Calculated properties

## GeSi$_{3}$ (space group P$\bar{4}$m2), -0.75% isotropic strain within the (001) plane
r2SCAN meta-GGA results
lowest zone-center optical phonon frequency (negative if imaginary): 129.0 cm^-1
300 K lattice thermal conductivity (LTC) transverse to the c axis: 95.24 W/(m·K)
measured: Si0.75Ge0.25 (alloy, amorphous): thermal conductivity = 0.76 W/(m K) (298 K, cross-plane, sputtered film)

## CdPb$_{2}$S$_{3}$ (space group Immm), +3% isotropic strain within the (001) plane
HSE06 hybrid DFT results
lowest zone-center optical phonon frequency (negative if imaginary): -86.20 cm^-1